Q: What does PET-OMAD-S (machine-learned potential) give for Mg2Rh in C2/c, #15?
A: The lowest zone-centre optic mode frequency (negative when imaginary) is 80.78 cm^-1.

Task: estimate the HSE06 result for TiZr4 in I4/m, #87.
Answer: formation enthalpy 0.1 eV atom⁻¹

Task: estimate the PBEsol+DMFT result for infinite-layer SrCuO2 in P4/mmm, #123 (+1.6% biaxial strain in the (001) plane).
Answer: largest paramagnetic-state d-shell local moment at long times 0.151 μ_B, largest instantaneous d-shell moment m_inst 0.733 μ_B and mass enhancement factor 1.505

Task: estimate the PBEsol result for ZnTl2SiP4 in I-42m, #121.
Answer: lowest zone-centre optic mode frequency (negative when imaginary) 54.31 cm^-1

Task: estimate the r²SCAN result for MoFe2GaN in P4/mmm, #123.
Answer: a 3.810 Å, unit-cell parameter c 4.089 Å, density 8.152 g/cc and mean NN distance 2.091 Å

Task: estimate the HSE06 result for LaRuNiP2 in I-4m2, #119.
Answer: lowest zone-centre optic mode frequency (negative when imaginary) 95.80 cm^-1

Q: What does MACE-MPA-0+D3(BJ) (machine-learned potential) give for ZrS2 in R-3m, #166 (-2% biaxial strain in the (0001) plane)?
A: The cell volume per atom is 22 Å³ per atom.

Task: estimate the WC result for Mo2Cu in I4/mmm, #139 (on the lattice of Mo2Al).
Answer: DOS within ~0.2 eV of EF 1.046 states/eV per atom and mean magnitude of the group velocity on the Fermi surface 3.028 10⁵ m/s